Calculated properties

According to DFT-r2SCAN, substitutional Ag on the In site (AgIn) (next to 4 Au, 3 Sb and 3 Sn) in Au4In3SnSb4 in Cm (substituted fraction x = 1/9) has a density of states within about 0.4 eV of the Fermi level of 0.340 states/eV per atom.